DFT results

Task: estimate the HSE06 result for Na4Zn3V3O12Cl (R3c, #161).
Answer: calculated band gap 4.95 eV